Crystal; Method; Remark; Shortest interfacial Co–Si bond, adsorbate Co to surface Si [Å]; Shortest adsorbate-surface Co-Co bond length [Å]; Shortest interfacial C–Si bond, adsorbate C to surface Si [Å]; Shortest interfacial N–Si bond, adsorbate N to surface Si [Å]; Shortest interfacial Cl–Si bond, adsorbate Cl to surface Si [Å]; max. C-N bond length (adsorbate) [Å]
surface-bound Co(CH3N(CH3)CH2CHN(CH3)CH3)Cl2 on CoSi2(111) with silicon termination; rev-vdW-DF2; "a bond is so stretched that an adsorbate may be little more than its pieces; some starts fell apart, so it may be short-lived"; 2.44; 2.66; 1.95; 2.09; 2.21; 1.53